Simulation summary

magnesium aluminum gallium oxide (Mg$_3$AlGaO$_6$) (No. 160) was studied in r2SCAN (remark: without LO-TO splitting), where its ω$_{max}$(Γ) equals 723 cm-1. MgZr2Al (P4/mmm) was studied in PBEsol, where its E$_{form}$ equals -0.20 eV/atom. Within HISS, Mg$_4$Cu$_4$As$_3$P (No. 107) (remark: doubtful) is found to have a calculated minimum direct band gap of 0.974 eV. calcium magnesium antimonide (CaMg$_2$Sb$_2$) (No. 164) (+1% biaxial strain in the (0001) plane) was studied in PBEsol (remark: without LO-TO splitting), where its ω$_{max}$(Γ) equals 242 cm-1. Within HSE06, Ga$_2$AlAsSb$_2$ (No. 156) (on the lattice of Ga2AlPSb2) is found to have a calculated VBM–CBM gap of 0.28 eV. the Nb-Fe-Pt-Sn compound Nb$_2$FePtSn$_2$ (No. 122) (-1.5% biaxial strain in the (100) plane) was studied in HSE06, where its unit cell dimension c equals 11.88 Å, its mass density equals 10.21 g/cc, its mean nearest-neighbor separation equals 2.572 Å, its shortest Sn–neighbor distance in the first coordination shell equals 2.572 Å, its largest Sn–ligand distance in the first coordination shell equals 3.282 Å and its strain along the (100) plane normal equals 1.316 %. Within PET-MAD-S 1.6 (machine-learned potential), FrGe$_2$F$_5$ (No. 139) is found to have an E$_{form}$ of -2.27 eV/atom. bismuth chromium oxide (BiCrO$_3$) (No. 167) was studied in SCAN+rVV10 (remark: not the ground state), where its E$_{form}$ equals -1.85 eV/atom. MgCd3O4 (P-43m) was studied in PET-OMAD-S (machine-learned potential), where its aggregate compressional wave velocity V$_P$ equals 4.842 km s⁻¹, its aggregate shear-wave velocity V$_S$ equals 1.981 km s⁻¹ and its Θ$_D$ (elastic) equals 270.7 K. Ag$_2$Au$_2$SnPbO$_4$ (No. 5) (+1% biaxial strain in the (001) plane) was studied in PBEsol (remark: without LO-TO splitting), where its ω$_{max}$(Γ) equals 534 cm-1. Within PBEsol, nine-layer rhombohedral BaRuO$_3$ (-1.6% uniaxial strain along [0001]) is found to have a softest optical mode frequency at q = 0 (negative if unstable) of 45.77 cm-1. Within HSE06, Al$_4$AsSb$_3$ (No. 160) is found to have an average volume per atom of 27.7 A^3/atom. Within r2SCAN, zirconium tin oxide (ZrSnO$_4$) (No. 113) (2 + 2 superlattice) is found to have a mass density of 6.061 g/cc, a mean nearest-neighbor separation of 2.072 Å, a lattice parameter a of 4.813 Å, a unit cell dimension c of 6.479 Å, an average nearest-neighbor distance around Sn (CN = 6) of 2.072 Å and an average nearest-neighbor distance around Zr (CN = 6) of 2.104 Å. Within r2SCAN, W (No. 191) is found to have a softest optical mode frequency at q = 0 (negative if unstable) of -226.5 cm-1. Within r2SCAN, Ga6N5P (P31m) (on the lattice of Al6N5P) is found to have a mean nearest-neighbor separation of 1.933 Å and a mean first-shell distance ⟨R⟩ for the Ga site of 1.924 Å. La$_3$P$_2$Te (No. 71) was studied in MACE-MPA-0 (machine-learned potential), where its G$_{VRH}$ equals 38.13 GPa, its aggregate Young's modulus Y (VRH) equals 95.48 GPa, its ν$_H$ equals 0.252, its aggregate compressional wave velocity V$_P$ equals 4.516 km s⁻¹, its aggregate shear-wave velocity V$_S$ equals 2.600 km s⁻¹ and its Θ$_D$ (elastic) equals 277.4 K. Within HSE06, LuScIn2N4 (Cmmm) is found to have an average volume per atom of 12.5 A^3/atom. potassium rubidium bromide (K$_3$RbBr$_4$) (No. 65) (on the lattice of K3RbCl4) was studied in r2SCAN+D4 (remark: without LO-TO splitting), where its ω$_{max}$(Γ) equals 175 cm-1. skippenite (Bi$_2$Se$_2$Te) (at 3 GPa) was studied in r2SCAN+D3(BJ), where its softest optical mode frequency at q = 0 (negative if unstable) equals 47.71 cm-1, its orientation-averaged phonon thermal conductivity at 300 K equals 2.769 W m⁻¹ K⁻¹, its lattice thermal conductivity κ$_⊥$ (normal to c) at 300 K equals 3.078 W m⁻¹ K⁻¹, its κ$_L$,c(300 K) equals 2.150 W m⁻¹ K⁻¹ and its κ$_l$,avg (300 K, no isotope scattering) equals 2.788 W m⁻¹ K⁻¹. As measured, Bi2Se2Te (R-3m) has a thermal conductivity of 1.45 W/(m K) (n-type, conductivity 8.3e4 S/m) and a thermal conductivity of 1.45 W/(m K) (n-type). BaZrAg (P4/nmm) was studied in r2SCAN+SOC, where its average volume per atom equals 31.0 A^3/atom. Within PBEsol, Ca2Rh3Sb (R-3m) (on the lattice of Ca2Rh3As) is found to have a phonon-limited basal-plane resistivity at 300 K of 40.77 uOhm cm, a 300 K lattice-scattering resistivity along c of 21.52 uOhm cm, an EPC constant λ of 0.377 and an electron MFP at 300 K of 6.404 nm. the Hf-Mo-Pd compound Hf$_2$MoPd (No. 123) was studied in MACE-MPA-0 (machine-learned potential), where its E$_{form}$ equals -0.47 eV/atom. Within r2SCAN, the Pt-Cu-Zn compound PtCuZn$_4$ (No. 12) is found to have a bulk resistivity at room temperature of 9.3 uOhm cm. Within HSE06+BSE, beryllium magnesium oxide (BeMg$_2$O$_3$) (No. 44) is found to have an E$_b$ (lowest direct exciton) of 0.719 eV, an E$_X$ (lowest bright state) of 5.123 eV and a BSE refractive index at 589 nm of 1.781.